Simulation summary

1. Na2BaCeCl8 (P2/m): r²SCAN+rVV10 electron effective mass along [001] 5.6 m0
2. trigonal Cr2 H12 Ra3 (P-3m1, no. 164): r²SCAN conduction-band effective mass parallel to the ab plane 1.4 m0, electron effective mass along [001] 2.1 m0
3. monoclinic Ag1 Ba1 O8 S2 (C2/m, no. 12): r²SCAN electron effective mass along [010] 2.3 m0, m_e* (8° from [101]) 26 m0
4. monoclinic P14 Si8 Sr3 (P21/c, no. 14): r²SCAN effective mass m_n* for electrons 6° away from the c axis 0.50 m0, electron effective mass along [010] 1.6 m0, electron eff. mass (6° off the (100) normal) 2.4 m0
5. monoclinic As1 Ir1 P1 (P21/c, no. 14): r²SCAN electron eff. mass (3° off the (100) normal) 0.55 m0, electron effective mass along [010] 1.2 m0, effective mass m_n* for electrons 3° away from the c axis 1.4 m0
6. orthorhombic Ba2 Dy1 S5 Tl1 (Cmc21, no. 36): r²SCAN+rVV10 electron effective mass along [100] 0.19 m0, electron effective mass along [001] 0.27 m0, electron effective mass along [010] 0.48 m0
7. monoclinic silica (P21/c, no. 14): r²SCAN effective mass of electrons at an angle of 3° to the crystallographic a axis 0.54 m0, electron effective mass along [010] 0.56 m0, m_e* (3° from c*) 0.57 m0 [measured: SiO2 (amorphous): electron mass 0.5 m_e (film, tunnelling effective mass, thermally grown thin oxide, Fowler-Nordheim tunnelling)]
8. orthorhombic Ag2 Au1 P1 S4 (Fmm2, no. 42): r²SCAN electron effective mass along [100] 0.13 m0, electron effective mass along [001] 0.40 m0, electron effective mass along [010] 0.61 m0
9. tetragonal thallium dihydrogen arsenate (I-42d, no. 122): r²SCAN conduction-band effective mass parallel to the ab plane 1.5 m0, electron effective mass along [001] 0.86 m0
10. monoclinic vanadium dioxide (C2/m, no. 12): r²SCAN+U electron effective mass along [010] 0.96 m0, m_e* (9° from c*) 1.0 m0, effective mass of electrons at an angle of 9° to the crystallographic a axis 6.9 m0
11. orthorhombic BaCuCmS3 (Cmcm, no. 63): r²SCAN electron effective mass along [100] 0.41 m0, electron effective mass along [010] 0.82 m0, electron effective mass along [001] 0.98 m0
12. monoclinic Li2 Np1 Rb2 Se4 (C2/m, no. 12): r²SCAN+rVV10 electron effective mass along [010] 2.4 m0, electron eff. mass (5° off the (100) normal) 44 m0
13. BaBeH4 (P42/nmc): r²SCAN conduction-band effective mass parallel to the ab plane 0.51 m0, electron effective mass along [001] 0.45 m0
14. Pr3TaO7 (Cmcm): r²SCAN electron effective mass along [001] 0.97 m0, electron effective mass along [100] 16 m0, electron effective mass along [010] 40 m0
15. T-lanthanum cuprate (I4/mmm, no. 139): r²SCAN conduction-band effective mass parallel to the ab plane 1.1 m0
16. triclinic C24H26Cl2CoN4O16 (P-1, no. 2): r²SCAN+rVV10 electron effective mass along [010] 2.0 m0, m_e* (3° from c*) 16 m0
17. monoclinic Au1 Ir1 S2 (C2/c, no. 15): r²SCAN m_e* (6° from c*) 0.29 m0, effective mass of electrons at an angle of 6° to the crystallographic a axis 0.32 m0, electron effective mass along [010] 0.68 m0
18. monoclinic K3 O6 Pr1 Tb2 (C2/m, no. 12): r²SCAN m_e* (4° from [101]) 0.68 m0, electron effective mass along [010] 0.72 m0, m_e* (8° from [10−1]) 0.76 m0
19. tetragonal Ca1 Co1 N1 (P42/mmc, no. 131): r²SCAN conduction-band effective mass parallel to the ab plane 5.0 m0, electron effective mass along [001] 0.099 m0
20. trigonal Ba1 Cl6 Mg1 Sr1 (P-31c, no. 163): r²SCAN+rVV10 conduction-band effective mass parallel to the ab plane 0.42 m0, electron effective mass along [001] 0.47 m0
21. trigonal Ac2 F2 S1 Te1 (P-3m1, no. 164): r²SCAN conduction-band effective mass parallel to the ab plane 0.39 m0, electron effective mass along [001] 0.38 m0
22. triclinic Br2 Ge2 S3 (P-1, no. 2): r²SCAN+rVV10 effective mass m_n* for electrons 21° away from the c axis 0.95 m0, m_e* (5° from [11−1]) 1.1 m0, m_e* (18° from [1−10]) 1.4 m0
23. monoclinic Ba1 Cr1 Cs1 O4 (P21/m, no. 11): r²SCAN+U electron effective mass along [010] 3.5 m0, m_e* (5° from [10−1]) 5.9 m0, m_e* (9° from [101]) 8.4 m0
24. Bi2CoO3(SO4) (Pbcm): r²SCAN+U+rVV10 electron effective mass along [001] 0.42 m0, electron effective mass along [010] 0.87 m0, electron effective mass along [100] 9.2 m0